Cu<sub>2</sub>NiSiO<sub>5</sub> (C2/m)
functional: r²SCAN+U
mean on site force constant (Cu): 220 N/m
mean on site force constant (Ni): 182 N/m
mean on site force constant (Si): 689 N/m
mean on site force constant (O): 276 N/m

PdP<sub>2</sub> (Pa-3)
functional: r2SCAN
mean on site force constant (Pd): 259 N/m
mean on site force constant (P): 221 N/m

Al<sub>4</sub>SiO<sub>8</sub> (C2/m)
functional: r2SCAN
mean on site force constant (Al): 407 N/m
mean on site force constant (Si): 460 N/m
mean on site force constant (O): 327 N/m

LiY<sub>2</sub>Ti<sub>2</sub>O<sub>5</sub>S<sub>2</sub> (Immm)
functional: r2SCAN
mean on site force constant (Li): 64 N/m
mean on site force constant (Y): 141 N/m
mean on site force constant (Ti): 311 N/m
mean on site force constant (O): 170 N/m
mean on site force constant (S): 115 N/m

MnV<sub>3</sub>S<sub>8</sub> (P6<sub>3</sub>mc)
functional: r2SCAN
mean on site force constant (Mn): 162 N/m
mean on site force constant (V): 154 N/m
mean on site force constant (S): 129 N/m

edgarbaileyite (Hg<sub>6</sub>Si<sub>2</sub>O<sub>7</sub>)
functional: r2SCAN
mean on site force constant (Hg): 141 N/m
mean on site force constant (Si): 676 N/m
mean on site force constant (O): 271 N/m

La2ZnCoO6 (R-3)
functional: r²SCAN+U
mean on site force constant (La): 165 N/m
mean on site force constant (Zn): 174 N/m
mean on site force constant (Co): 496 N/m
mean on site force constant (O): 161 N/m

Sr2MnGaTe5 (strontium manganese gallium telluride) (No. 36)
functional: r²SCAN+rVV10
mean on site force constant (Sr): 57 N/m
mean on site force constant (Mn): 76 N/m
mean on site force constant (Ga): 124 N/m
mean on site force constant (Te): 79 N/m

C12H10Cl2HgN2O4 (P-1)
functional: r²SCAN+rVV10
mean on site force constant (N): 629 N/m
mean on site force constant (H): 225 N/m
mean on site force constant (Hg): 91 N/m
mean on site force constant (C): 819 N/m
mean on site force constant (O): 490 N/m
mean on site force constant (Cl): 51 N/m

Na<sub>2</sub>PtS<sub>2</sub> (Cmc2<sub>1</sub>)
functional: r2SCAN
mean on site force constant (Na): 33 N/m
mean on site force constant (Pt): 234 N/m
mean on site force constant (S): 137 N/m

ScNb<sub>3</sub>(PO<sub>4</sub>)<sub>6</sub> (R3)
functional: r2SCAN
mean on site force constant (Sc): 280 N/m
mean on site force constant (Nb): 566 N/m
mean on site force constant (P): 993 N/m
mean on site force constant (O): 359 N/m

AgCoPO<sub>4</sub> (P-1)
functional: r²SCAN+U
mean on site force constant (Ag): 72 N/m
mean on site force constant (Co): 165 N/m
mean on site force constant (P): 953 N/m
mean on site force constant (O): 323 N/m

GdMoO4Cl (C2/m)
functional: r2SCAN
mean on site force constant (Gd): 177 N/m
mean on site force constant (Mo): 969 N/m
mean on site force constant (O): 256 N/m
mean on site force constant (Cl): 65 N/m

NaYS2 (R-3m)
functional: r2SCAN
mean on site force constant (Na): 32 N/m
mean on site force constant (Y): 142 N/m
mean on site force constant (S): 100 N/m

Sr<sub>3</sub>Se<sub>2</sub>S (P-3m1)
functional: r²SCAN+rVV10
mean on site force constant (Sr): 80 N/m
mean on site force constant (Se): 79 N/m
mean on site force constant (S): 74 N/m

Zr<sub>5</sub>CuSn<sub>3</sub> (P6<sub>3</sub>/mcm)
functional: r2SCAN
mean on site force constant (Zr): 134 N/m
mean on site force constant (Cu): 64 N/m
mean on site force constant (Sn): 139 N/m

La<sub>2</sub>Ta<sub>3</sub>O<sub>8</sub>S<sub>2</sub> (Pnnm)
functional: r2SCAN
mean on site force constant (La): 163 N/m
mean on site force constant (Ta): 478 N/m
mean on site force constant (O): 222 N/m
mean on site force constant (S): 133 N/m

Cs<sub>3</sub>(HSeO<sub>4</sub>)(SeO<sub>4</sub>) (P2<sub>1</sub>/m)
functional: r2SCAN
mean on site force constant (Cs): 33 N/m
mean on site force constant (H): 165 N/m
mean on site force constant (Se): 946 N/m
mean on site force constant (O): 262 N/m

monoclinic CaC<sub>2</sub>-III
functional: r2SCAN
mean on site force constant (Ca): 97 N/m
mean on site force constant (C): 480 N/m

Ba<sub>2</sub>Mn<sub>2</sub>Bi<sub>2</sub>O (P6<sub>3</sub>/mmc)
functional: r²SCAN+rVV10
mean on site force constant (Ba): 68 N/m
mean on site force constant (Mn): 111 N/m
mean on site force constant (Bi): 83 N/m
mean on site force constant (O): 132 N/m

TmRh3C (Pm-3m)
functional: r2SCAN
mean on site force constant (Tm): 127 N/m
mean on site force constant (Rh): 142 N/m
mean on site force constant (C): 177 N/m

Li<sub>2</sub>BaSiS<sub>4</sub> (I-42m)
functional: r2SCAN
mean on site force constant (Li): 34 N/m
mean on site force constant (Ba): 80 N/m
mean on site force constant (Si): 311 N/m
mean on site force constant (S): 132 N/m

Bi<sub>4</sub>Ir<sub>6</sub>O<sub>19</sub> (I23)
functional: r2SCAN
mean on site force constant (Bi): 76 N/m
mean on site force constant (Ir): 622 N/m
mean on site force constant (O): 212 N/m

ordered ZnTe<sub>0.25</sub>Se<sub>0.75</sub> (R3m)
functional: r²SCAN+rVV10
mean on site force constant (Zn): 98 N/m
mean on site force constant (Te): 153 N/m
mean on site force constant (Se): 134 N/m

K2ThF6 (potassium thorium fluoride) (No. 189)
functional: r2SCAN
mean on site force constant (K): 49 N/m
mean on site force constant (Th): 367 N/m
mean on site force constant (F): 85 N/m

O3-NaScO2 (R-3m)
functional: r2SCAN
mean on site force constant (Na): 68 N/m
mean on site force constant (Sc): 267 N/m
mean on site force constant (O): 169 N/m

WMo3S8 (P-6m2)
functional: r²SCAN+rVV10
mean on site force constant (W): 446 N/m
mean on site force constant (Mo): 422 N/m
mean on site force constant (S): 214 N/m

IOF<sub>3</sub> (P2<sub>1</sub>2<sub>1</sub>2<sub>1</sub>)
functional: r²SCAN+rVV10
mean on site force constant (I): 608 N/m
mean on site force constant (O): 235 N/m
mean on site force constant (F): 128 N/m

Cs2SrCd2Te4 (C2/m)
functional: r²SCAN+rVV10
mean on site force constant (Cs): 24 N/m
mean on site force constant (Sr): 64 N/m
mean on site force constant (Cd): 68 N/m
mean on site force constant (Te): 70 N/m

FeCrV4O12 (C2)
functional: r²SCAN+U
mean on site force constant (Fe): 213 N/m
mean on site force constant (Cr): 339 N/m
mean on site force constant (V): 607 N/m
mean on site force constant (O): 240 N/m

ZnAlBS<sub>4</sub> (I-4)
functional: r2SCAN
mean on site force constant (Zn): 113 N/m
mean on site force constant (Al): 209 N/m
mean on site force constant (B): 235 N/m
mean on site force constant (S): 190 N/m

sulvanite-type Cu3TaS4 (P-43m)
functional: r2SCAN
mean on site force constant (Cu): 74 N/m
mean on site force constant (Ta): 451 N/m
mean on site force constant (S): 163 N/m